DFT results

- gas-phase reaction NiCl2(NMe3) → NiCl2 + NMe3: a collision-limit estimate on CCSD(T)//PBE0-D3(BJ) (remark: not checked against measurements; the program warned about an electronic state) log10 of an upper bound on the high-pressure rate constant in s⁻¹ (200 °C) -1.0, log10 of an upper bound on the high-pressure rate constant in s⁻¹ (300 °C) 2.1, log10 of an upper bound on the high-pressure rate constant in s⁻¹ (400 °C) 4.3
- gas-phase reaction P(tBu)3 → P(tBu)2 + tBu: a collision-limit estimate on ωB97M(2)//PBE0-D3(BJ) (remark: not checked against measurements) log10 of an upper bound on the high-pressure rate constant in s⁻¹ (200 °C) -3.8, log10 of an upper bound on the high-pressure rate constant in s⁻¹ (300 °C) 0.6, log10 of an upper bound on the high-pressure rate constant in s⁻¹ (400 °C) 3.7
- gas-phase reaction AsH2(nPr) → AsH2 + nPr: a collision-limit estimate on ωB97M(2)//PBE0-D3(BJ) (remark: not checked against measurements) log10 of an upper bound on the high-pressure rate constant in s⁻¹ (200 °C) -9.9, log10 of an upper bound on the high-pressure rate constant in s⁻¹ (300 °C) -4.8, log10 of an upper bound on the high-pressure rate constant in s⁻¹ (400 °C) -1.3
- gas-phase reaction LaCp2(NCO) → LaCp2 + NCO: a collision-limit estimate on PBE0-D3(BJ) (remark: not checked against measurements) log10 of an upper bound on the high-pressure rate constant in s⁻¹ (200 °C) -38.3, log10 of an upper bound on the high-pressure rate constant in s⁻¹ (300 °C) -28.6, log10 of an upper bound on the high-pressure rate constant in s⁻¹ (400 °C) -21.8
- gas-phase reaction SF4 → SF3 + F: a collision-limit estimate on ωB97M(2)//PBE0-D3(BJ) (remark: not checked against measurements) log10 of an upper bound on the high-pressure rate constant in s⁻¹ (200 °C) -24.9, log10 of an upper bound on the high-pressure rate constant in s⁻¹ (300 °C) -17.3, log10 of an upper bound on the high-pressure rate constant in s⁻¹ (400 °C) -12.1
- gas-phase reaction [Lu(NEtMe)3]2 → 2 Lu(NEtMe)3: a collision-limit estimate on PBE0-D3(BJ) (remark: not checked against measurements) log10 of an upper bound on the high-pressure rate constant in s⁻¹ (200 °C) -7.9, log10 of an upper bound on the high-pressure rate constant in s⁻¹ (300 °C) -3.0, log10 of an upper bound on the high-pressure rate constant in s⁻¹ (400 °C) 0.4
- the gas-phase reaction LaCp3(AsH3) → LaCp3 + AsH3: a collision-limit estimate on ωB97M(2)//PBE0-D3(BJ) (remark: not checked against measurements) log10 of an upper bound on the high-pressure rate constant in s⁻¹ (200 °C) 12.2, log10 of an upper bound on the high-pressure rate constant in s⁻¹ (300 °C) 13.1
- gas-phase reaction Fe(triaz)3 → Fe(triaz)2 + triaz, triaz: 1,3-diisopropyltriazenido: a collision-limit estimate on ωB97M-V//PBE0-D3(BJ) (remark: not checked against measurements; the functionals disagree widely; a ground state's spin is unsure) log10 of an upper bound on the high-pressure rate constant in s⁻¹ (200 °C) 4.7, log10 of an upper bound on the high-pressure rate constant in s⁻¹ (300 °C) 8.3, log10 of an upper bound on the high-pressure rate constant in s⁻¹ (400 °C) 10.8
- gas-phase reaction GaH3(thf) → GaH3 + THF, thf: tetrahydrofuran: a collision-limit estimate on ωB97M(2)//PBE0-D3(BJ) (remark: not checked against measurements) log10 of an upper bound on the high-pressure rate constant in s⁻¹ (200 °C) 8.8, log10 of an upper bound on the high-pressure rate constant in s⁻¹ (300 °C) 10.1, log10 of an upper bound on the high-pressure rate constant in s⁻¹ (400 °C) 11.1
- gas-phase reaction Al(NEtMe)3 → Al(NEtMe)2 + NEtMe: a collision-limit estimate on ωB97M(2)//PBE0-D3(BJ) (remark: not checked against measurements) log10 of an upper bound on the high-pressure rate constant in s⁻¹ (200 °C) -22.2, log10 of an upper bound on the high-pressure rate constant in s⁻¹ (300 °C) -14.7, log10 of an upper bound on the high-pressure rate constant in s⁻¹ (400 °C) -9.5
- gas-phase reaction ZnMe(OH) → Zn(OH) + Me: a collision-limit estimate on r2SCAN-D4//PBE0-D3(BJ) (remark: not checked against measurements) log10 of an upper bound on the high-pressure rate constant in s⁻¹ (200 °C) -15.5, log10 of an upper bound on the high-pressure rate constant in s⁻¹ (300 °C) -9.7, log10 of an upper bound on the high-pressure rate constant in s⁻¹ (400 °C) -5.7
- gas-phase reaction AuMe(CO) → AuMe + CO: a collision-limit estimate on PBE0-D3(BJ) (remark: not checked against measurements) log10 of an upper bound on the high-pressure rate constant in s⁻¹ (200 °C) 0.9, log10 of an upper bound on the high-pressure rate constant in s⁻¹ (300 °C) 3.8, log10 of an upper bound on the high-pressure rate constant in s⁻¹ (400 °C) 5.8
- gas-phase reaction MnCp(CO)2(CNMe) → MnCp(CO)2 + CNMe, CNMe: methyl isocyanide: a collision-limit estimate on ωB97M-V//PBE0-D3(BJ) (remark: not checked against measurements; unsure, as CCSD(T) disagrees; a ground state's spin is unsure) log10 of an upper bound on the high-pressure rate constant in s⁻¹ (200 °C) -0.2, log10 of an upper bound on the high-pressure rate constant in s⁻¹ (300 °C) 3.2, log10 of an upper bound on the high-pressure rate constant in s⁻¹ (400 °C) 5.6
- the gas-phase reaction HfCl2(NH2)2 → HfCl(NH2)2 + Cl: a collision-limit estimate on ωB97M(2)//PBE0-D3(BJ) (remark: not checked against measurements) log10 of an upper bound on the high-pressure rate constant in s⁻¹ (200 °C) -40.3, log10 of an upper bound on the high-pressure rate constant in s⁻¹ (300 °C) -30.4, log10 of an upper bound on the high-pressure rate constant in s⁻¹ (400 °C) -23.4
- gas-phase reaction TeMe(OiPr) → TeMe + OiPr: a collision-limit estimate on ωB97M(2)//PBE0-D3(BJ) (remark: not checked against measurements; spin-orbit coupling is treated only roughly) log10 of an upper bound on the high-pressure rate constant in s⁻¹ (200 °C) -6.4, log10 of an upper bound on the high-pressure rate constant in s⁻¹ (300 °C) -2.0, log10 of an upper bound on the high-pressure rate constant in s⁻¹ (400 °C) 1.0
- gas-phase reaction AlH2(NEt2) → AlH2 + NEt2: a collision-limit estimate on ωB97M(2)//PBE0-D3(BJ) (remark: not checked against measurements) log10 of an upper bound on the high-pressure rate constant in s⁻¹ (200 °C) -25.0, log10 of an upper bound on the high-pressure rate constant in s⁻¹ (300 °C) -17.4, log10 of an upper bound on the high-pressure rate constant in s⁻¹ (400 °C) -12.0
- gas-phase reaction InH2(OMe) → InH(OMe) + H: a collision-limit estimate on CCSD(T)//PBE0-D3(BJ) (remark: not checked against measurements) log10 of an upper bound on the high-pressure rate constant in s⁻¹ (200 °C) -15.2, log10 of an upper bound on the high-pressure rate constant in s⁻¹ (300 °C) -9.6, log10 of an upper bound on the high-pressure rate constant in s⁻¹ (400 °C) -5.6
- gas-phase reaction IrCp(C4H6) → Ir(C4H6) + Cp, C4H6: butadiene: a collision-limit estimate on CCSD(T)//PBE0-D3(BJ) (remark: not checked against measurements) log10 of an upper bound on the high-pressure rate constant in s⁻¹ (200 °C) -37.3, log10 of an upper bound on the high-pressure rate constant in s⁻¹ (300 °C) -27.1, log10 of an upper bound on the high-pressure rate constant in s⁻¹ (400 °C) -20.0
- gas-phase reaction Ga(NEt2)3 → Ga(NEt2)2 + NEt2: a collision-limit estimate on CCSD(T)//PBE0-D3(BJ) (remark: not checked against measurements) log10 of an upper bound on the high-pressure rate constant in s⁻¹ (200 °C) -14.5, log10 of an upper bound on the high-pressure rate constant in s⁻¹ (300 °C) -8.3, log10 of an upper bound on the high-pressure rate constant in s⁻¹ (400 °C) -4.0
- the gas-phase reaction GaH2(SH) → GaH2 + SH: a collision-limit estimate on CCSD(T)//PBE0-D3(BJ) (remark: not checked against measurements) log10 of an upper bound on the high-pressure rate constant in s⁻¹ (200 °C) -23.5, log10 of an upper bound on the high-pressure rate constant in s⁻¹ (300 °C) -16.4, log10 of an upper bound on the high-pressure rate constant in s⁻¹ (400 °C) -11.4
- gas-phase reaction In(dmp)3 → In(dmp)2 + dmp, dmp: 3-dimethylaminopropyl: a collision-limit estimate on ωB97M(2)//PBE0-D3(BJ) (remark: not checked against measurements) log10 of an upper bound on the high-pressure rate constant in s⁻¹ (200 °C) -8.3, log10 of an upper bound on the high-pressure rate constant in s⁻¹ (300 °C) -2.9, log10 of an upper bound on the high-pressure rate constant in s⁻¹ (400 °C) 0.8
- gas-phase reaction Sb(iPr)Cl2 → SbCl2 + iPr: a collision-limit estimate on CCSD(T)//PBE0-D3(BJ) (remark: not checked against measurements) log10 of an upper bound on the high-pressure rate constant in s⁻¹ (200 °C) -6.0, log10 of an upper bound on the high-pressure rate constant in s⁻¹ (300 °C) -1.5, log10 of an upper bound on the high-pressure rate constant in s⁻¹ (400 °C) 1.6
- gas-phase reaction S(NEtMe)2 → S(NEtMe) + NEtMe: a collision-limit estimate on PBE0-D3(BJ) (remark: not checked against measurements) log10 of an upper bound on the high-pressure rate constant in s⁻¹ (200 °C) -0.1, log10 of an upper bound on the high-pressure rate constant in s⁻¹ (300 °C) 3.5, log10 of an upper bound on the high-pressure rate constant in s⁻¹ (400 °C) 6.0
- gas-phase reaction [Ga(NEtMe)]2 → 2 Ga(NEtMe): a collision-limit estimate on ωB97M-V//PBE0-D3(BJ) (remark: not checked against measurements) log10 of an upper bound on the high-pressure rate constant in s⁻¹ (200 °C) 10.0, log10 of an upper bound on the high-pressure rate constant in s⁻¹ (300 °C) 11.7, log10 of an upper bound on the high-pressure rate constant in s⁻¹ (400 °C) 12.8
- gas-phase reaction GaMe2(OEt) → GaMe2 + OEt: a collision-limit estimate on CCSD(T)//PBE0-D3(BJ) (remark: not checked against measurements) log10 of an upper bound on the high-pressure rate constant in s⁻¹ (200 °C) -25.9, log10 of an upper bound on the high-pressure rate constant in s⁻¹ (300 °C) -18.0, log10 of an upper bound on the high-pressure rate constant in s⁻¹ (400 °C) -12.4
- gas-phase reaction [Hf(NCO)4]2 → 2 Hf(NCO)4: a collision-limit estimate on ωB97M-V//PBE0-D3(BJ) (remark: not checked against measurements) log10 of an upper bound on the high-pressure rate constant in s⁻¹ (200 °C) 7.3, log10 of an upper bound on the high-pressure rate constant in s⁻¹ (300 °C) 9.2, log10 of an upper bound on the high-pressure rate constant in s⁻¹ (400 °C) 10.6
- the gas-phase reaction AlH2(SH) → AlH2 + SH: a collision-limit estimate on ωB97M-V//PBE0-D3(BJ) (remark: not checked against measurements) log10 of an upper bound on the high-pressure rate constant in s⁻¹ (200 °C) -28.1, log10 of an upper bound on the high-pressure rate constant in s⁻¹ (300 °C) -20.2, log10 of an upper bound on the high-pressure rate constant in s⁻¹ (400 °C) -14.7
- gas-phase reaction Nb(SiMe3)Cl4 → NbCl4 + SiMe3: a collision-limit estimate on ωB97M-V//PBE0-D3(BJ) (remark: not checked against measurements) log10 of an upper bound on the high-pressure rate constant in s⁻¹ (200 °C) 1.9, log10 of an upper bound on the high-pressure rate constant in s⁻¹ (300 °C) 4.8, log10 of an upper bound on the high-pressure rate constant in s⁻¹ (400 °C) 6.9
- the gas-phase reaction Hf(OH)4 → Hf(OH)3 + OH: a collision-limit estimate on CCSD(T)//PBE0-D3(BJ) (remark: not checked against measurements) log10 of an upper bound on the high-pressure rate constant in s⁻¹ (200 °C) -43.3, log10 of an upper bound on the high-pressure rate constant in s⁻¹ (300 °C) -32.8, log10 of an upper bound on the high-pressure rate constant in s⁻¹ (400 °C) -25.5
- gas-phase reaction Hf(MeCp)(NEtMe)3 → Hf(MeCp)(NEtMe)2 + NEtMe: a collision-limit estimate on ωB97M(2)//PBE0-D3(BJ) (remark: not checked against measurements) log10 of an upper bound on the high-pressure rate constant in s⁻¹ (200 °C) -21.2, log10 of an upper bound on the high-pressure rate constant in s⁻¹ (300 °C) -13.9, log10 of an upper bound on the high-pressure rate constant in s⁻¹ (400 °C) -8.8
- gas-phase reaction Fe(dmbd)(CO)3 → Fe(dmbd)(CO)2 + CO, dmbd: 2,3-dimethylbutadiene: a collision-limit estimate on ωB97M(2)//PBE0-D3(BJ) (remark: not checked against measurements; far from the other functionals; a ground state's spin is unsure) log10 of an upper bound on the high-pressure rate constant in s⁻¹ (200 °C) -17.3, log10 of an upper bound on the high-pressure rate constant in s⁻¹ (300 °C) -10.9, log10 of an upper bound on the high-pressure rate constant in s⁻¹ (400 °C) -6.4
- gas-phase reaction GaMe2(OiPr) → GaMe(OiPr) + Me: a collision-limit estimate on r2SCAN-D4//PBE0-D3(BJ) (remark: not checked against measurements) log10 of an upper bound on the high-pressure rate constant in s⁻¹ (200 °C) -13.5, log10 of an upper bound on the high-pressure rate constant in s⁻¹ (300 °C) -8.0, log10 of an upper bound on the high-pressure rate constant in s⁻¹ (400 °C) -4.1